Computed values

Compound  Space group  Case  Functional  Remark  Result
TiAl3 (titanium trialuminide)  I4/mmm, tetragonal  B at a vacancy trap on the Ti sublattice, B next to 5 Al and 3 Ti, host Al displaced off the lattice sites, including the vacancy's formation, B taken from B2H6 with release of H2, removed Ti referred to the pure element  RPBE on rescaled r2SCAN geometries  not checked against measurements; a site further from the vacancy may bind it more  solution energy E_sol excluding zero-point energy 3.37 eV; zero-point-corrected dissolution energy (zero-point term from r²SCAN) 3.01 eV
a-InGaZnO (In:Ga:Zn = 2:1:1)  -  O atom (bonded to 3 In and 1 Ga; 3.38 Å from the defect) at an O vacancy holding two H (charge 0; as two H on metals; the missing O was bonded to 2 In and 2 Zn; nearest metals Zn at 2.0 Å, In at 2.1 Å, In at 2.2 Å, Zn at 2.5 Å and Zn at 3.4 Å)  r2SCAN meta-GGA  not checked against measurements; a learned potential made the glass; with the core hole its sign may differ  initial-state ΔBE(O 1s) vs. the O mean in the defect-free film 0.63 eV; O 1s BE shift (initial state only, same atom, defective minus pristine) 0.21 eV
gas-phase dissociative ionization e⁻ + GaH(OEt) → Ga(OEt) + H⁺ + 2 e⁻  -  -  CCSD(T)//ωB97X-D3(BJ)  not checked against measurements  reaction threshold energy from thermochemistry at 0 K 14.62 eV
ZnS  F-43m  coherent twin boundary on (111), a rotation twin, repeated every 34 Å  HSE06 on r2SCAN geometries  not checked against measurements; a shift away from the gap comes only from the repetition  calculated band gap reduction -0.005 eV; ΔE_VBM (E_VBM minus that of the perfect crystal) 0.003 eV; conduction-band-edge shift with respect to the defect-free crystal, ΔE_CBM 0.007 eV
Si0.5Ge0.5(100)-(2×1), with one H on each dimer atom  -  etch step (*Si)2(*SiH)Ge(OH) + H2O(g) + H2O(g) → (*Si)(*SiH)Ge(OH)2 + *SiH + H2O(g) (H2O breaking the Ge-Si back bond, with a second H2O as the proton's relay), at the Ge that starts bonded to O at 1.81, Si at 2.40, Si at 2.41 and Si at 2.46 Å, whose 2.41 Å bond breaks, 1.22 nm² cell  RPBE//r2SCAN+rVV10  r2SCAN+rVV10 missed its lab check on barriers; one random arrangement of the alloy  ΔE‡ relative to the adsorbed reactants 2.09 eV; TS energy relative to isolated reactants 2.02 eV; activation energy of the reverse reaction starting from the adsorbed products 1.26 eV
gas-phase dissociation ZrCpCl2 → ZrCpCl + Cl  -  -  PBE0-D3(BJ)//ωB97X-D3(BJ)  not checked against measurements  ΔE_diss(0 K) 5.06 eV
aqueous equilibrium [SbCl(OH)2] + Cl⁻ + H⁺ ⇌ [SbCl2(OH)(H2O)]  -  -  ωB97M-V/SMD//B3LYP-D4 with no outer waters and a literature proton hydration energy  not checked against measurements, and ωB97M-V/SMD's mean absolute error on binding constants is 8.1 log units  log K at 25 °C 4.8; standard reaction free energy ΔG° at 25 °C -27.4 kJ mol⁻¹
amorphous Si2N2O with 1.7 NH2, 3.4 OH and 3.4 NH per nm²  -  surface N atom (bonded to 3 Si; 2.8 Å below the surface's top heavy atom; one of 6 alike)  r2SCAN ΔSCF on r2SCAN+rVV10 geometries  its lab check passed, but had no case like this; one small patch, and a learned potential made the glass; the surface is metastable, as it has a lower form  N 1s ionization potential (IP, relative to vacuum, aligned to one experimental line) 402.23 eV; nitrogen 1s core-electron binding energy shift (ΔCEBE) from the same level in the substrate 0.03 eV; N 1s core-level shift excluding final-state screening, relative to the same line of the substrate 0.02 eV; core-hole screening contribution to the N 1s BE shift relative to the substrate signal 0.01 eV
a-InGaZnO (In:Ga:Zn = 1:4:1)  -  O atom (neighbours Ga at 1.85 Å (which has 4 O), Ga at 1.87 Å (4 O), Zn at 1.97 Å (5 O); 2.51 Å from the defect) at interstitial H (charge -1; as H on metal; nearest metals Ga at 1.6 Å, Zn at 2.5 Å, Ga at 2.7 Å, In at 2.9 Å and In at 3.3 Å)  r2SCAN meta-GGA  such values missed their lab check; a learned potential made the glass; usually not the lowest form at this charge  C_Q (e²qQ/h) of ¹⁷O 5.56 MHz; electric field gradient asymmetry parameter 0.39
I-transfer step from adsorbed RuI3 to the Ru(0001) surface, RuI3* → RuI2* + I*  -  -  r2SCAN+rVV10//rev-vdW-DF2  this method puts whole depositions too far uphill  ΔE of reaction with adsorbates at infinite separation -0.28 eV
one N atom replacing one O atom in amorphous In-Ga-Zn oxide (In:Ga:Zn atomic ratio 5:1:3)  -  E_F at CBM, vs. ½N2 and ½O2, original O-site coordination: 1 Zn (2.10 Å) + 3 In (2.10, 2.12, 2.33 Å)  DD-PBE0  a learned potential made the glass; not checked against measurements, and a related check on crystals missed; one site in one model  formation energy of the defect in the +1 charge state 6.34 eV; formation energy of the defect in the -1 charge state 3.76 eV
SiCl on the (111) surface of molybdenum  -  -  rev-vdW-DF2  this method missed its lab check  E_form (ref. SiH4(g), HCl(g), H2(g)) -2.71 eV
freestanding (001)-oriented Hf0.5Zr0.5O2 thin film 6 cation layers thick, cut from the ferroelectric orthorhombic Pca2_1 phase  -  2 H2O adsorbed per side and 1 H⁺ moved to the negative side from the positive side for every 26 Å², alternately stacked Hf and Zr planes, polar direction parallel to c  LDA on r2SCAN+rVV10 geometries  not checked against measurements  specific surface energy (mean of both faces, relative to the crystal and free H2O at 0 K) -0.62 J/m2; E − E_ref (ref.: bulk monoclinic P21/c with isolated H2O at 0 K) -126.5 meV per cation; E(parent bulk) − E(monoclinic P21/c bulk) 43.9 meV per cation
F/Cu(111) with 4.6 F atoms nm⁻² adsorbed on the originally clean surface  -  reaction HF(g) → F(surface) + 1/2 H2(g), periodic surface cell, 0.66 nm² in area  RPBE//r2SCAN+rVV10  r2SCAN+rVV10 missed its lab check  ΔE_r averaged over coverage from 0 to this value 0.26 eV
aqueous conversion of [Zn(H2PO2)(H2O)5]⁺ (octahedral, singlet, ligand bound by 1 O) to [Zn(H2PO2)(H2O)4]⁺ (trigonal bipyramidal, singlet, ligand bound by 1 O)  -  balanced by liquid water; ligand, in any protonation state: hypophosphite  LC-ωPBE-D3(BJ)/SMD//B3LYP-D4 with no outer waters  not checked against measurements  ΔG° at 25 °C 3.2 kJ mol⁻¹
otherwise H-passivated Si(001)-(2×1) surface  -  band of the umbrella of GeH3 bonded to Ge (one mode per cell) at the reacting site after the step GeH4(g) → GeH3* + H* (at the two atoms of one dimer (bare Si and bare Ge)), computational cell 2.4 nm² in area  DFT (PBEsol)  not checked against measurements; the product may have lower forms; rough, from few k-points  in-plane IR intensity per cell (x + y) 150 km/mol
α-cristobalite SiO2(101) with single silanols (one OH per surface Si) at 4.9 per nm²  -  reaction Hf-O-H* + InMe3 → Hf-O-InMe2* + CH4 (next cycle's ligand exchange; following O-H* + HfCl4 → O-HfCl3* + HCl and then O-HfCl3* + H2O → O-HfCl2(OH)* + HCl and then O-HfCl2(OH)* + H2O → O-HfCl(OH)2* + HCl and then O-HfCl(OH)2* + H2O → O-Hf(OH)3* + HCl; the grafted Hf is bonded to one O and one OH of the surface), slab model with a 1.63 nm² lateral cell  r2SCAN+rVV10  this method missed its lab check on barriers  forward reaction barrier from the adsorbed state 0.63 eV; E_TS relative to separated reactants -0.32 eV; reverse reaction barrier relative to the adsorbed product state 1.40 eV; E_a,overall incl. desorption (largest energy increase from any state to a later one) 0.63 eV
a free-standing (100) film of 2 cation layers cut from polar orthorhombic (Pca21) ZrO2  -  polar axis c, bare  r2SCAN+rVV10  not checked against measurements; the film left that phase as it relaxed, and what it became depends on the search  slab energy in excess of the bulk crystal divided by the total area of both surfaces 1.559 J/m2; energy difference E − E_m (m: bulk monoclinic P21/c phase) 1287.3 meV per cation; magnitude of the vacuum-level step across the film 0.00 eV
isolated neutral Ru–Sn atom pair  -  classical trajectories on the repulsive branch of the lowest potential curve found, at the stated c.m. energy  scalar-relativistic LDA  not checked against measurements  σ_MT(E = 100 eV) 5.18 Å²; σ_MT(E = 300 eV) 3.36 Å²; σ_MT(E = 1000 eV) 1.88 Å²; σ_MT(E = 3000 eV) 1.04 Å²
aqueous Sn(OH)3-OSn(OH)3 + HF reaction (Sn–O cleavage, SnO2 cluster model)  -  3 added explicit waters, c(etchant) = 1 mol/L, via initial addition of the new group to the metal  LC-ωPBE-D3(BJ)/SMD//B3LYP-D4  this method missed its lab check; the metal has fewer neighbors than in many solids, so may react far more easily than its film; the metal may hold too few waters; ωB97M-V's barriers on metals are below measured ones; forms with a further bridge, which can be much lower, were left out  ΔG‡(25 °C, largest rise from reactants or any earlier minimum) 48.9 kJ mol⁻¹; base-10 logarithm of the per-bond Eyring rate in s⁻¹ at 25 °C and an etchant concentration of 1 mol L⁻¹ 4.2
free-standing brookite TiO2(210) slab with 5 cation layers  -  pristine surface, indexed using lattice parameters 9.2, 5.4 and 5.1 Å  one-shot HSE06 on r2SCAN+rVV10 orbitals and geometries  not checked against measurements; one-shot gaps come out too wide in this compound; the k-mesh can miss a band edge  E_vac − E_CBM averaged over both faces 4.04 eV; calculated band gap (counting any surface states) 4.18 eV
gaseous BH(NHMe)2  -  name: bis(methylamino)borane  CCSD(T)//ωB97X-D3(BJ)  -  IE_v 8.55 eV
antiparallel-stacked ZrSe2 bilayer (interlayer sliding, AbC AcB → AbC BaC)  -  in-plane lattice strained -2% along both axes, site letters run upward, cations lowercase and anions uppercase  DFT-LDA  not checked against measurements; rough, as the gap is nearly or fully closed  shear-type domain boundary energy (Frenkel-Kontorova) 0.549 eV/nm; E_DW (tensile wall, FK model) 0.866 eV/nm; domain wall width w_tensile (FK model) 6.52 nm
polar Pca2₁ phase of HfO2 with 12.5 cat.% Ti  -  (001) film with ε_xx = ε_yy = -2% in the film plane, one quasirandom Hf28Ti4O64 supercell, monodomain, index 1 for the long axis, index 3 for the polarization direction relative to fluorite  r2SCAN+rVV10  not checked against measurements  33 component of the piezoelectric stress tensor e -0.72 C/m²; 31 component of the piezoelectric stress tensor e -1.30 C/m²; 32 component of the piezoelectric stress tensor e -1.74 C/m²; 15 component of the piezoelectric stress tensor e -0.15 C/m²; 24 component of the piezoelectric stress tensor e 0.89 C/m²